GGA-PBEsol gives WNb3 (P4/mmm) (+1.6% biaxial strain in the (100) plane) a volume of 17.1 Å^3/atom. PBE+D3(BJ) gives WMoSe3Te (P3m1) (at 1.5 GPa) a theoretical min. direct gap of 1.349 eV. SevenNet-l3i5 (machine-learned potential) predicts that BaSrZr₂O₆ (barium strontium zirconium oxide) (Amm2) (started as Cm) has a relative total energy (Amm2 phase taken as zero) of 0.00 meV/atom. r²SCAN predicts that ordered Sn₀.₁₂₅Si₀.₈₇₅ (Pm) has a modulus of rigidity (Hill average) of 59.27 GPa, a Young's modulus E in the Hill approximation of 144.7 GPa, a Poisson's ratio νH in the Hill approximation of 0.221, a Vickers hardness (empirical model) of 8.950 GPa, a longitudinal wave speed cL in a polycrystal of 7.410 km/s and an aggregate shear-wave velocity VS of 4.436 km/s. PBE+U gives YCoO₃ (yttrium cobalt oxide) (Pnma) a volume of 10.5 Å^3/atom. GGA-PBEsol gives Ag₃CdNiSe₄ (silver cadmium nickel selenide) (P4̄3m) (spins alternating (111) planes) a density of states within about 0.4 eV of the Fermi energy of 0.738 states/eV per atom and a maximum local spin moment of 0.645 Bohr magnetons. MACE-MPA-0 (machine-learned potential) predicts that In4Ga3AlN8 (P3m1) has an enthalpy of formation of -0.28 eV atom⁻¹. GGA-PBEsol gives SnCuPF (P4/mmm) (+1.5% shear strain between [001] and [100]) a theoretical VBM–CBM gap of 0.00 eV.